formula, space group, method, remark, result
TiRuO4 (titanium ruthenium oxide), "P2_1/c, No. 14", r2SCAN meta-GGA, -, maximum local moment m_max 0.92 μ_B; saturation magnetic polarisation Js 0.00 T; absolute value of the spin polarization at EF 0.00 %
BaNi2TiO6 (barium nickel titanium oxide), "Ama2, No. 40", r2SCAN+U, -, "maximum local moment m_max 1.66 μ_B; saturation magnetic polarisation Js 0.00 T; lowest energy among non-FM spin configurations, referenced to FM -1 meV per magnetic atom"
Mn2HfSe4 (manganese hafnium selenide), "C2/m, No. 12", r2SCAN+rVV10, -, "maximum local moment m_max 4.24 μ_B; saturation magnetic polarisation Js 0.00 T; lowest energy among non-FM spin configurations, referenced to FM -78 meV per magnetic atom"
Fe-Ni-Cu compound Fe3Ni2Cu3, "P2/m, No. 10", r2SCAN meta-GGA, the magnetic order is undecided, "maximum local moment m_max 2.99 μ_B; saturation magnetic polarisation Js 1.25 T; absolute value of the spin polarization at EF 42 %; lowest energy among non-FM spin configurations, referenced to FM 0.0 meV per magnetic atom"
CuMgOF2, P1, r2SCAN meta-GGA, -, "maximum local moment m_max 0.61 μ_B; saturation magnetic polarisation Js 0.00 T; lowest energy among non-FM spin configurations, referenced to FM -47 meV per magnetic atom"
Ga2IrO6 (gallium iridium oxide), "P2_12_12, No. 18", r2SCAN meta-GGA, -, "maximum local moment m_max 0.98 μ_B; saturation magnetic polarisation Js 0.00 T; lowest energy among non-FM spin configurations, referenced to FM -110 meV per magnetic atom"
W2MnB4, Immm, DFT (PBEsol), -, "maximum local moment m_max 1.74 μ_B; saturation magnetic polarisation Js 0.32 T; absolute value of the spin polarization at EF 10 %; lowest energy among non-FM spin configurations, referenced to FM 7 meV per magnetic atom"
Cs2MoOCl5, "Cmcm, No. 63", r2SCAN+U+rVV10, -, "maximum local moment m_max 0.42 μ_B; saturation magnetic polarisation Js 0.00 T; lowest energy among non-FM spin configurations, referenced to FM -1 meV per magnetic atom"